Computed values

1. pristine α-Al2O3(0001), F atom (bonded to Ta, and to Al of the surface; one of 3 alike) of intact adsorbed TaF5, coverage = 0.73/nm2: r²SCAN+rVV10 d_F-Ta 2.17 angstrom, adsorbate–surface F–Al bond length 1.78 angstrom, height above the topmost non-hydrogen atom of the adsorbate-free surface 2.0 angstrom